Task: estimate the HSE result for dangling bond on a Si atom bonded to three Si, with added OH, near the interface of HfSiO4 on Si(001) (top interface HfSiO4/Si(001), no. 1, 0.7 Å on the Si side) (remark: one site in one model; the site was built around H, so may be tight; a lower structure may be missing; its depth differs with its charge; not checked against measurements).
Answer: energy of the passivation reaction with O2 and H2 molecules as atom reservoirs, Fermi level at the mid-gap of Si, exothermic < 0 -4.10 eV and ΔE_rxn for passivation (H2O in, 1/2 H2 out, E_F at Si midgap, neg. = exothermic) -1.49 eV

Task: estimate the r²SCAN ΔSCF on r²SCAN+rVV10 geometries result for a surface Y atom (bonded to 5 O, and to Cl of the adsorbate; 1.4 Å below the adsorbate-free surface's top heavy atom) beside reacted MoO2Cl2 (split into ClMoO2 (on O and Y) and Cl (on Y)) on fluorinated bixbyite Y2O3(111), with 3.1 bridging F per nm² (coverage 0.52 per nm²) (remark: its lab check passed, but had no case like this; other products may be lower; less sure for a transition metal in a compound).
Answer: E_B(Y 3d5/2) − E_B(substrate Y 3d5/2) 0.47 eV, initial-state Y 3d5/2 chemical shift referenced to the substrate signal 0.47 eV and final-state (screening) contribution to the Y 3d5/2 binding energy shift from the substrate line 0.00 eV

Task: estimate the r²SCAN result for Ca migration by the vacancy mechanism in Re [P63/mmc] (on Re's site, paired with a vacancy of Re).
Answer: Bader charge of Ca in the lowest-energy configuration 1.15 e, local magnetic moment on Ca in the most stable configuration 0 μ_B, ground-state relaxation volume 3.4 Å3 and nearest calcium-rhenium separation in the lowest-energy state 2.68 Å

Task: estimate the r²SCAN result for the titanium–vacancy complex (Ti_Hf–v_Hf) in zircon-type hafnium orthosilicate (lowest formation energy configuration for each q) (remark: not checked against measurements).
Answer: minimum principal component of the elastic dipole tensor, charge state -2, Fermi level at the valence band maximum (positive for expansion) -7.7 eV, intermediate principal value of the force dipole tensor (elastic dipole, positive for dilation of the crystal) in the -2 charge state, E_F at the valence band top 4.3 eV and P_max(q = -2, E_F = E_VBM), largest eigenvalue of the elastic dipole tensor (positive = expansion) 6.8 eV

Q: What does r²SCAN give for Zn on Sn's site next to a vacancy of O in rutile SnO2 [P42/mnm] (in its lowest form at each charge) (remark: not checked against measurements)?
A: The P_min (q = 0), lowest principal value of the elastic dipole tensor P_ij (P > 0 for expansion) is -5.2 eV, the intermediate eigenvalue of the elastic dipole tensor in charge state 0 (positive for lattice expansion) is -0.1 eV and the largest eigenvalue of the defect force-dipole tensor at charge 0 (positive when the defect expands the lattice) is 6.5 eV.

Q: What does DD-PBE0 on HSE06 geometries give for antimony at a substitutional site in cubic diamond (carbon) (charge 0, spin 1/2, about C3v symmetry, nucleus: C with 4 C at 1.52 to 1.57 Å, 2.58 Å from the atom with the most spin, mean of 3 alike) (remark: the cell is far too small for this state)?
A: The ¹³C isotropic hyperfine parameter a_iso is 36.3 MHz, the anisotropic ¹³C HFC A_aniso (A∥ = A_iso + 2A_aniso) is -0.16 MHz and the net spin within the atom's Voronoi cell is 0.017 electrons.

Q: What does HISS give for the aluminum–silicon complex (Al_Si–Si_N) in beta-silicon nitride (at the N site with 3 Si neighbors (average distance 1.73 Å), spin moment 1 μB in the +1 charge state and 0 μB in the 0 charge state) (remark: one charge is never the lowest (negative U); the pair isn't bound at some charges; this method missed its lab check)?
A: The (0/1+) charge transition level above the VBM is 2.19 eV and the (0/1+) charge transition level below the CBM is 4.43 eV.

Task: estimate the PBEsol ΔSCF on r²SCAN+rVV10 geometries result for a Si atom (in H7NSi3; bonded to 3 H and N) of reacted trisilylamine (split into H7NSi3 (on N) and 2 × H (on Al)) on bare AlN(10-10) (coverage 1.08 per nm²) (remark: its lab check passed, but had no case like this; other products may be lower).
Answer: Si 2p3/2 BE (vs. E_vac of the adsorbate-free surface, one-point calibration to experiment) 106.26 eV

Q: What does PBEsol on HSE06 geometries give for the tantalum–nitrogen complex (Ta_Hf–N_i) in monoclinic hafnia (charge -3, spin 1/2, about C1 symmetry, nucleus: Ta with 6 O at 1.98 to 2.33 Å and 1 N at 2.10 Å, part of the defect and with the most spin) (remark: transition-metal guests' couplings missed their lab check; the orbital term is left out, and may be large; the isotropic part lacks core polarization)?
A: The anisotropic hf constant b(¹⁸¹Ta) (defined by A∥ = a + 2b) is 50.4 MHz.

Task: estimate the dielectric-dependent r²SCAN hybrid on r²SCAN geometries result for B on Si's site at the threading edge (a-type) dislocation in hexagonal silicon carbide (SiC) [P6_3mc, #186] (4H crystal, dislocation running along [0001], b = 1/3⟨11-20⟩, plane of glide (1-100), energetically preferred core of those found, line coverage of one defect per 10.1 Å) (remark: the same calculation in r2SCAN missed its lab check in Si; the core shifts or is rebuilt, so it depends on the defects' spacing; may not be converged with the cell's size; a better reconstructed core would probably bind less).
Answer: binding energy to the dislocation in charge state -1 (positive = attractive) 2.37 eV

Q: What does r²SCAN give for an H atom (neighbours Ga at 1.65 Å (which has 3 O), Zn at 1.71 Å (3 O); nearest O at 2.80 and 2.81 Å) at an O vacancy holding two H (charge 0; as two H on metals; the missing O was bonded to 1 Ga and 3 Zn; nearest metals Ga at 1.8 Å, Zn at 2.0 Å, Zn at 2.7 Å, Zn at 2.8 Å and Zn at 3.1 Å) in amorphous Ga-Zn-O with Ga:Zn = 1:5 (remark: such values missed their lab check, which had only other elements; a learned potential made the glass)?
A: The electric quadrupole coupling constant C_Q of the ²H nucleus is 0.064 MHz and the quadrupolar asymmetry is 0.51.

Q: What does PBE0-D3(BJ) on r²SCAN+rVV10 geometries give for the reaction Si-C + CH3OH → Si-OCH3 + H-C of one molecule with one Si-C bond in a-SiC:H with 42 at.% H (modeled as Si40C44H60) (local environment of one typical 1.86 Å bond: 1 H and 3 C around the attacked Si, 4 Si around the leaving C, whose remaining bonds make 95°, 104° and 109° with that bond) (remark: the glass is a bond-switching model)?
A: The calculated E_g(Γ) before the molecule arrives is 4.47 eV, the calculated Γ-point electronic gap of the cell in the initial state (molecule in place, not yet reacted) is 4.45 eV, the calculated band gap E_g at Γ for the transition structure is 4.43 eV and the calculated E_g (supercell, Γ, product state) is 4.46 eV.

Task: estimate the RPBE//rev-vdW-DF2 result for NiCp(NO) adsorbed on Al/Ni-terminated NiAl(110) precovered with 3.0 (Cp) per nm² (slab cell with a surface area of 1.64 nm²) (remark: the same calculation in rev-vdW-DF2 missed its lab check on clean surfaces).
Answer: ΔE_ads (negative for stable adsorption) 0.47 eV

Q: What does HSE06-D3(BJ)//r²SCAN+rVV10 give for the etch step (*NH)(*O)Si(OH)2 + H2O(g) + H2O(g) → (*NH)Si(OH)3 + *OH + H2O(g) (H2O breaking the Si-O back bond, with a second H2O as the proton's relay; once the site has reacted with 1 H2O) on a-Si2N2O slab carrying 1.7 NH2, 3.4 OH and 3.4 NH per nm² of surface (at the Si atom initially coordinated to three O at 1.62, 1.63 and 1.66 Å and one N at 1.71 Å, breaking the 1.66 Å bond, 1.18 nm² supercell) (remark: not checked against measurements; one patch of a glass that a learned potential made; one site of one small amorphous model; the surface is metastable, as it has a lower form)?
A: The combined adsorption energy E_ads of both molecules in the pre-reaction complex (negative if favourable) is -1.52 eV and the overall reaction energy at the best site identified (reactants and products both separated) is -0.17 eV.

Task: estimate the r²SCAN result for N on O's site next to Sn on Ga's site in InGaZnO4 [P2/m] (with its cations ordered, on the O site with 2 Ga + 2 Zn neighbours at a mean 2.03 Å, net spin 1 μB at charge +3 and 0 μB at charge +2) (remark: one charge is never the lowest (negative U); the pair isn't bound at some charges; one charge would lose its carrier to a band; from an extrapolated curve; such barriers missed their lab check, and real ones can be far lower).
Answer: Marcus barrier for electron capture in charge state +3 0.30 eV and hole capture barrier from Marcus theory (initial charge state +2) 0.47 eV

Task: estimate the r²SCAN+rVV10 result for the band of the antisymmetric Mo-Cl stretch of Cl bonded to Mo (mixed with the skeletal bend at Mo bonded to two Cl, N and two O; one mode per cell) at the reacting site after the step O-MoOCl3* + NH3 → O-MoOCl2(NH2)* + HCl (earlier: MoOCl4 binds at O-H and loses Cl as HCl) on α-cristobalite SiO2(101) slab bearing 4.9 single silanols (≡Si-OH) per square nanometer of surface (1.6 nm² per periodic cell) (remark: not checked against measurements; the product may have lower forms; less sure, as it couples to atoms that were held).
Answer: infrared band strength per cell for out-of-plane polarisation 0.1 km/mol

Task: estimate the transition-state theory on HSE06-D3(BJ)//r²SCAN+rVV10 result for the reaction GeH3SiH3(g) → GeH3* + SiH3* (dissociative adsorption) at the two atoms of one dimer (bare Si and bare Si) on otherwise H-covered Si(001)-2×1 (2.36 nm² cell) (remark: r2SCAN+rVV10 missed its lab check on barriers; a lower path may exist).
Answer: log10 of the barrier-crossing rate in s⁻¹ per vacant site from the gas phase at 400 °C and 1 Torr -0.1, log10 of the barrier-crossing rate in s⁻¹ per vacant site from the gas phase at 600 °C and 1 Torr 0.4, log10 of the barrier-crossing rate in s⁻¹ per vacant site from the gas phase at 800 °C and 1 Torr 0.7, log10 of the barrier-crossing rate in s⁻¹ per vacant site from the gas phase at 1000 °C and 1 Torr 1.0, lg(k/s⁻¹) for passage over the barrier from the adsorbed state at 400 °C 6.0 and lg(k/s⁻¹) for passage over the barrier from the adsorbed state at 600 °C 7.5

Task: estimate the HSE06 on r²SCAN geometries result for an O atom (bonded to 2 In and 2 Ga; 3.58 Å from the defect) at interstitial H (charge +1; as a hydroxyl; nearest metals Ga at 2.3 Å, In at 2.4 Å, Ga at 2.5 Å, In at 2.7 Å and Ga at 2.8 Å) in amorphous In-Ga-O with In:Ga = 1:5 (remark: such values missed their lab check; a learned potential made the glass).
Answer: C_Q(¹⁷O) -2.62 MHz

Task: estimate the r²SCAN+rVV10 result for an O atom (bonded to 2 O) of intact adsorbed O3 on clean GaN(10-10) (adsorption density 1.01 nm⁻²) (remark: at best metastable, as a reacted form is lower).
Answer: smallest bond length d(O–O) 1.42 Å, longest O–O bond length 1.49 Å and height above the topmost non-hydrogen atom of the adsorbate-free surface 2.1 Å

Q: What does HSE give for a substitutional silver impurity at the magnesium site in cubic magnesia (MgO) [Fm-3m, #225] (charge 0, spin 1/2, about D4h symmetry, nucleus: Mg with 6 O at 1.99 to 2.12 Å, 4.25 Å from the atom with the most spin, mean of 4 alike) (remark: the isotropic part lacks core polarization)?
A: The ²⁵Mg HFC principal component A_ii (smallest in magnitude) is -0.53 MHz, the principal value of A(²⁵Mg) with the second-largest magnitude is -0.53 MHz and the ²⁵Mg principal hyperfine coupling constant of largest magnitude is -1.08 MHz.

Q: What does r²SCAN with a full core hole give for an O atom (neighbours Zn at 1.86 Å (which has 3 O), Zn at 1.95 Å (4 O), Zn at 1.96 Å (4 O), Zn at 2.08 Å (4 O)) in amorphous Ga-Zn-O with Ga:Zn = 1:2 (quenched structure 6, no defects, broadening of 1 eV, energy axis shifted so the ZnO peak matches experiment) (remark: such values missed their lab check; a learned potential made the glass)?
A: The X-ray absorption onset E_onset at the O K edge (0.25 Mb criterion) is 532.18 eV, the intensity-weighted mean energy of the O K-edge absorption (528–548 eV) is 538.69 eV, the O K-edge NEXAFS peak position (1st of 2) is 535.4 eV and the O K-edge XAS peak position (peak 2 of 2) is 544.8 eV.

Task: estimate the LAK on r²SCAN geometries result for an O atom (bonded to 2 Ga and 1 Zn; 3.13 Å from the defect) at an O vacancy (charge +2; the missing O was bonded to 2 Ga and 1 Zn; nearest metals Ga at 2.1 Å, Zn at 2.1 Å, Ga at 2.5 Å, Zn at 2.8 Å and Ga at 3.1 Å) in amorphous Ga-Zn-O with Ga:Zn = 2:1 (remark: such values missed their lab check; a learned potential made the glass; includes a lasting rearrangement of the glass).
Answer: C_Q(¹⁷O) 4.82 MHz

Q: What does r²SCAN+rVV10 on rev-vdW-DF2 geometries give for an ordered monolayer of the thiol C6HF5S (R-SH → RS* + ½ H2, R = pentafluorophenyl) on (100) face of bare copper (areal density 2.63 nm⁻², 1-molecule supercell) (remark: not checked against measurements; without the metal adatoms that real thiolates bind)?
A: The ΔE_rxn per molecule (vs uncoated surface + gas, negative if favourable) is -2.04 eV.

Task: estimate the LDA result for a bilayer of PtSSe (Se-Pt-S from the bottom) on PtSe2 sliding from AbC AcB to AbC BaC stacking (sites lettered from the bottom, anions in capitals, strained to a common lattice) (remark: not checked against measurements; the LDA lacks long-range dispersion).
Answer: interlayer binding energy per unit area for the AbC BaC stacking 16.04 meV Å⁻²

Task: estimate the DD-PBE0 result for hydrogen interstitial defect in a-Sn-Zn-O, Sn/Zn = 1/2 (154-atom model no. 1) (remark: a learned potential made the glass; not checked against measurements).
Answer: conduction band minimum minus the (+1/-1) transition level from the lowest formation energy over sites in each charge state (only the hydride included for -1) -0.42 eV and depth of the thermodynamic transition level ε(+1/-1) below the CBM, using the most stable site for each charge -0.08 eV

Task: estimate the harmonic transition-state theory on r²SCAN+rVV10//rev-vdW-DF2 result for the reaction Ru(EtCp)2* → Ru(cyclo[C(CHCH3)CHCHCHCH])(EtCp)* + H* on Ru(0001) precovered with 3.8 CO per nm² (slab cell with a surface area of 1.59 nm²) (remark: the same calculation in rev-vdW-DF2 missed its lab check on clean surfaces' barriers; any barrier to entering the layer is left out; may be too fast, as any rise to the separated fragments isn't counted).
Answer: log10(reaction probability per collision from the gas) at 300 °C, site blocking by the layer ignored 0.0

Task: estimate the harmonic transition-state theory on rev-vdW-DF2 result for the reaction Cu(hfac)(cod)* → Cu(cod)* + hfac* on Al-terminated θ-CuAl2(001) precovered with 3.8 CH3 per nm² (1.83 nm² cell, cod: 1,5-cyclooctadiene, hfac: hexafluoroacetylacetonate) (remark: this method missed its lab check on clean surfaces' barriers; the surface itself rearranges; a bond is so stretched that an adsorbate may be little more than its pieces; an adsorbed state may be short-lived; it may split as it lands; the search may have missed a lower arrangement of the layer; may be too fast, as any rise to the separated fragments isn't counted).
Answer: log10(k_f/s⁻¹) at 200 °C 8.9, log10(k_f/s⁻¹) at 300 °C 9.6 and log10(k_f/s⁻¹) at 400 °C 10.1

Q: What does ωB97M-V/SMD//B3LYP-D4 give for aqueous-phase scission of the germanium–silicon bond in GeH(SiH3)2-SiH3 (a molecular model for SiGe) by the NH2O⁻ ion (with 3 extra water molecules treated explicitly, 1 mol L⁻¹ etchant, direct pathway involving no adduct) (remark: this method missed its lab check; the change with temperature is unreliable; ωB97M-V's barriers for Ge and SiGe are far above those from measured etch rates)?
A: The overall free-energy barrier ΔG‡ (80 °C, largest climb from the reactants or any earlier minimum) is 141.8 kJ mol⁻¹ and the log10(k_Eyring/s⁻¹) per bond at 80 °C with 1 mol/L etchant is -8.1.

Q: What does ωB97X-D3(BJ) give for gaseous Rh(C2H4)2(SiH3)2(acac) (acac: acetylacetonate)?
A: The molecular dipole moment is 3.02 D.

Task: estimate the ωB97X-D3(BJ) result for the product complex of the gas-phase ligand exchange W(CH3)3Cl3 + Al(CH3)3 → W(CH3)4Cl2 + Al(CH3)2Cl (singlet).
Answer: W–Cl distance (bond broken in the reaction) 2.64 Å, tungsten-chlorine bond order from Mayer analysis for the bond that the reaction breaks 0.51, Al–C distance (bond broken in the reaction) 3.79 Å, aluminum-carbon bond order from Mayer analysis for the bond that the reaction breaks 0.00, distance between the W and C atoms that become bonded in the reaction 2.16 Å and Mayer bond index of the W-C bond that the reaction creates 1.13

Q: What does TASK on r²SCAN+rVV10 geometries give for an MFM capacitor at V = 0 (film: Pca21 Hf0.5Zr0.5O2 (001), both electrodes: TiN (111) with Ti termination) (8 cation planes (ordered alloy), rock-salt TiN under strain to fit the film, abrupt single-domain interfaces, polarization taken relative to cubic fluorite, Ru for the metal of the electrode's first plane at the top interface, polarized toward the top interface) (remark: not checked against measurements)?
A: The out-of-plane electric field E_film (negative if opposed to the polarization P) is 9.5 MV/cm.

Task: estimate the r²SCAN ΔSCF result for an O atom (neighbours Zn at 1.83 Å (which has 4 O), Ga at 1.83 Å (4 O), Zn at 1.92 Å (4 O); 2.37 Å from the defect) at an O vacancy with one H 2.6 Å away (charge -1; as H on metal; the missing O was bonded to 1 Ga and 3 Zn; the metals nearest to the vacant site are Ga at 1.5 Å, Zn at 1.7 Å, Zn at 1.8 Å, Zn at 3.0 Å and Ga at 3.3 Å) in amorphous 1:3:2 indium-gallium-zinc oxide (remark: not checked against measurements; a learned potential made the glass; metals trap two of the electrons, and in HSE06 such forms are almost never as stable as charge +1; without the cell's charged background, about 0.2 eV higher per unit of positive charge).
Answer: O 1s core-level binding energy shift relative to the O average in the defect-free film -0.76 eV